## α-quartz SiO2, aluminum-nitrogen pair (Al_{Si}–N_{O}), charge +1, spin 1/2, about C1 symmetry, nucleus: O with 2 Si at 1.59 to 1.63 Å, 2.73 Å from the atom with the most spin
DD-PBE0 on HSE06 geometries results
isotropic ¹⁷O hyperfine coupling a: -5.76 MHz
axial ¹⁷O hyperfine coupling b (A∥ = a + 2b): -3.47 MHz
quadrupole coupling eQVzz/h of ¹⁷O: -5.48 MHz
net spin on the atom (in its Voronoi cell): 0.017 electrons

## monoclinic HfO2, arsenic replacing hafnium, charge -2, spin 1/2, about C1 symmetry, nucleus: O with 3 Hf at 2.04 to 2.14 Å, 2.86 Å from the atom with the most spin
PBEsol on HSE06 geometries results
remark: this charge is never the stable one
isotropic ¹⁷O hyperfine coupling a: -12.5 MHz
axial ¹⁷O hyperfine coupling b (A∥ = a + 2b): -1.28 MHz
quadrupole coupling eQVzz/h of ¹⁷O: 0.81 MHz
net spin on the atom (in its Voronoi cell): 0.016 electrons